First-principles data

crystal & method & distance to the nearest Pt atom (at the easiest hop's saddle) [Å] & height above the clean surface's outermost atom (at the easiest hop's saddle) [Å] & Bader charge (at the easiest hop's saddle) [e] & magnitude of its Hirshfeld spin moment (at the easiest hop's saddle) [μB] \\
\hline
isolated silver adatom on the (111) surface of platinum subjected to 3% tensile biaxial strain & DFT (PBEsol) & 2.62 & 2.07 & 0.26 & 0.00 \\